[harmonic transition-state theory on r²SCAN+rVV10//rev-vdW-DF2] the reaction O2* → 2 O* on Ru(10-15) precovered with 2.2 tmm per nm², 1.35 nm² cell, tmm: trimethylenemethane (remark: the same calculation in rev-vdW-DF2 missed its lab check on clean surfaces' barriers; the layer rearranges into a lower form than its reference; an adsorbed state may be short-lived; it may split as it lands; counts from the reactant's rearranged layer; the search may have missed a lower arrangement of the layer; no saddle was found on the path): log₁₀ of the forward rate constant kf (s⁻¹) at 200 °C = 13.0, log₁₀ of the forward rate constant kf (s⁻¹) at 300 °C = 13.1, log₁₀ of the forward rate constant kf (s⁻¹) at 400 °C = 13.1
[harmonic transition-state theory on optB88-vdW//rev-vdW-DF2] reaction Rh(cod)(Cp)* → Rh(cyclo[CH2CH2CHCHCH2CHCHCH])(Cp)* + H* on Rh(211) precovered with 7.9 O per nm², 1.78 nm² cell, cod: 1,5-cyclooctadiene (remark: the same calculation in rev-vdW-DF2 missed its lab check on clean surfaces' barriers; the surface itself rearranges; the layer rearranges into a higher form than its reference, and a lower one may exist; an adsorbate's ring lies on the surface, and has nearly left its metal; the barrier may be too high, as the path starts above the reactants' lowest state; may be too fast, as any rise to the separated fragments isn't counted): log₁₀ of the forward rate constant kf (s⁻¹) at 200 °C = 2.7, log₁₀ of the forward rate constant kf (s⁻¹) at 300 °C = 4.5, log₁₀ of the forward rate constant kf (s⁻¹) at 400 °C = 5.7
[harmonic transition-state theory on rev-vdW-DF2] iodine-assisted abstraction H2O* + I* → HI* + OH* on Mo(321) precovered with 6.3 I per nm², slab area 1.11 × 10⁻¹⁴ cm² per cell (remark: this method missed its lab check on clean surfaces' barriers): log10 of the site-normalized forward rate constant in s⁻¹ at unit coverages, 200 °C = -2.1, log10 of the site-normalized forward rate constant in s⁻¹ at unit coverages, 300 °C = 0.4, log10 of the site-normalized forward rate constant in s⁻¹ at unit coverages, 400 °C = 2.1